We ran r²SCAN on BaGe3K4O9 (C2) and found that its m_e* along b is 0.48 m0 and its m_e* perpendicular to that axis is 0.46 m0.
When AuBaLaSe3 (Cmcm) is calculated with r2SCAN+rVV10, the electron effective mass along [100] is 0.53 m0, the electron effective mass along c is 1.2 m0 and the m_e* along b is 1.6 m0.
When CaF6LiRh (P-31c) is calculated with r²SCAN, the effective mass of electrons in the (001) plane is 16 m0 and the electron effective mass along c is 22 m0.
We ran r2SCAN+rVV10 on Br4NaSe (P-1) and found that its electron effective mass along a direction 5° from [100] is 0.25 m0, its effective mass of electrons at an angle of 9° to the crystallographic b axis is 1.6 m0 and its effective mass of electrons at an angle of 5° to the normal of the ab plane is 4.0 m0.
When CaNaPaS4 (Imma) is calculated with r2SCAN+rVV10, the m_e* along b is 2.8 m0 and the electron effective mass along [100] is 14 m0.
We ran r2SCAN+rVV10 on C15H23NO (C2) and found that its m_e* along b is 1.9 m0 and its electron effective mass along a direction 4° from [100] is 15 m0.
We ran r2SCAN+rVV10 on Ge2Se4Si (P2_1/c) and found that its effective electron mass at 19° to the [101] direction is 0.29 m0, its m_e* along b is 0.79 m0 and its effective electron mass at 9° to the [10−1] direction is 3.3 m0.
When Pu3Rb4ScSe8 (R-3m) is calculated with r2SCAN+rVV10, the effective mass of electrons in the (001) plane is 7.1 m0.
We ran r2SCAN+U+rVV10 on Rb2MnCl4 (I4/mmm) and found that its effective mass of electrons in the (001) plane is 3.8 m0 and its electron effective mass along c is 43 m0.
When Cs2SeOF4 (Cmcm) is calculated with r²SCAN, the electron effective mass along [100] is 1.3 m0, the electron effective mass along c is 2.6 m0 and the m_e* along b is 7.8 m0.
We ran r2SCAN+rVV10 on MgRb2S4Sn (I-4) and found that its effective mass of electrons in the (001) plane is 0.45 m0 and its electron effective mass along c is 0.51 m0.
We ran r2SCAN+rVV10 on ClCsPaTe2 (P2_1/m) and found that its m_e* along b is 11 m0.
When Br5CaRbZn (C2/c) is calculated with r2SCAN+rVV10, the m_e* along b is 0.40 m0, the effective electron mass m*_e (∥ [101]) is 0.40 m0 and the effective electron mass at 3° to the [10−1] direction is 0.46 m0.
When AgF5Sr (C2/c) is calculated with r²SCAN, the electron effective mass along c is 0.38 m0 and the electron effective mass m* parallel to the reciprocal axis a* is 22 m0.
We ran r2SCAN+rVV10 on InSn2Br5 (I4/mcm) and found that its effective mass of electrons in the (001) plane is 0.31 m0.
When cesium thorate (Cs2ThO3) (C2/m) is calculated with r²SCAN, the electron effective mass along a direction 7° from [100] is 0.50 m0, the m_e* along b is 0.83 m0 and the effective mass of electrons at an angle of 7° to the normal of the ab plane is 1.5 m0.
We ran r2SCAN+rVV10 on CFN2V (Cmcm) and found that its electron effective mass along c is 1.4 m0, its electron effective mass along [100] is 3.3 m0 and its m_e* along b is 7.6 m0.
We ran r²SCAN on Li2Cd2SbP (R3m) and found that its effective mass of electrons in the (001) plane is 0.075 m0 and its electron effective mass along c is 0.11 m0.
We ran r²SCAN on RbPN2 (C2/c) and found that its effective mass of electrons at an angle of 2° to the normal of the ab plane is 0.37 m0, its electron effective mass along a direction 2° from [100] is 0.47 m0 and its m_e* along b is 0.55 m0.
We ran r²SCAN on Ca3MoN4 (Pnma) and found that its electron effective mass along c is 0.46 m0, its electron effective mass along [100] is 1.2 m0 and its m_e* along b is 2.7 m0.
We ran r²SCAN on CaF7HfTl (Cmcm) and found that its electron effective mass along [100] is 0.85 m0, its electron effective mass along c is 1.0 m0 and its m_e* along b is 2.2 m0.
When IrPTe (Pca2_1) is calculated with r²SCAN, the electron effective mass along c is 0.53 m0, the electron effective mass along [100] is 0.64 m0 and the m_e* along b is 0.92 m0.
We ran r2SCAN+U on NiO6Sr3Zn (R-3c) and found that its effective mass of electrons in the (001) plane is 8.8 m0 and its electron effective mass along c is 9.0 m0.
We ran r2SCAN+rVV10 on Ba2Ca2As2O (I4/mmm) and found that its effective mass of electrons in the (001) plane is 0.19 m0 and its electron effective mass along c is 1.2 m0.
When Br8K2PbPu (P2/m) is calculated with r2SCAN+rVV10, the electron effective mass along [100] is 17 m0.
When AsO4Zr (Cm) is calculated with r²SCAN, the effective electron mass at 18° to the [10−1] direction is 0.83 m0, the m_e* along b is 0.97 m0 and the effective electron mass m*_e (∥ [101]) is 5.3 m0.
We ran r²SCAN on CaAgScSe3 (P21/m) and found that its electron effective mass along a direction 6° from [100] is 0.36 m0, its m_e* along b is 0.45 m0 and its effective mass of electrons at an angle of 6° to the normal of the ab plane is 2.0 m0.
When LaRb3Se6Tb2 (C2/m) is calculated with r2SCAN+rVV10, the m_e* along b is 0.51 m0, the electron effective mass along a direction 4° from [100] is 0.53 m0 and the effective mass of electrons at an angle of 4° to the normal of the ab plane is 0.69 m0.
When SrSnF6 (P312) is calculated with r²SCAN, the effective mass of electrons in the (001) plane is 0.73 m0 and the electron effective mass along c is 0.68 m0.
When CsCoMnCl6 (C2) is calculated with r2SCAN+U+rVV10, the effective mass of conduction electrons along a direction inclined 6° to the reciprocal lattice vector a* is 4.6 m0, the m_e* (6° from [001]) is 22 m0 and the m_e* along b is 38 m0.
When Fe2LiNaO12Si4 (C2) is calculated with r2SCAN+U, the electron effective mass along c is 16 m0.
When AlBiO6Sr3 (P2_1/c) is calculated with r²SCAN, the electron effective mass along a direction 3° from [100] is 0.41 m0 and the effective mass of electrons at an angle of 3° to the normal of the ab plane is 3.2 m0.